According to DFT-HSE06, an As dopant on a S site (As_S) (next to 2 Hg, 1 Mg and 1 Zn) in Hg2 Mg2 S5 Zn1 (Cm) (1-in-15 replacement) (remark: doubtful: it includes the strain energy of another functional's geometry) has a substitution energy E_sub of 2.48 eV. At the DFT-r2SCAN level, a Nb dopant on a Hf site (Nb_Hf) in Ca1 Hf1 P4 Y2 (P2/m) (1-in-4 replacement) shows a substitution energy E_sub of 1.71 eV. According to MACE-MPA-0 (machine-learned potential), Pd substituting for Ru (site 3 of 3) in MgY6Ru5 (C2/m) (1 in 10) has a substitution energy E_sub of -1.37 eV. At the PET-OMat-S (machine-learned potential) level, a Sc dopant on a Ti site (Sc_Ti) in P-Ti₃AlC (1-in-24 replacement) shows a substitution energy E_sub of 0.28 eV. According to DFT-r2SCAN, a Sn dopant on a Bi site (Sn_Bi) in Au3 Bi2 K1 Rb2 (R3̄m) (1-in-8 replacement) (remark: doubtful) has a substitution energy E_sub of 0.39 eV. At the MACE-MPA-0+D3(BJ) (machine-learned potential) level, a Cs dopant on a Ba site (Cs_Ba) in Ba1 I2 O6 (C2/c) (1-in-4 replacement) shows a substitution energy E_sub of 4.65 eV. According to DFT-PBEsol, a Ti dopant on a Zr site (Ti_Zr) in Al3 Au2 Hf2 Rh1 Zr1 (Amm2) (1-in-4 replacement) has a substitution energy E_sub of 0.62 eV. According to r2SCAN+D3(BJ), Sn substituting for As (site 2 of 2) in In4As3Sb (P-4m2) (1 in 12) has a substitution energy E_sub of 1.47 eV.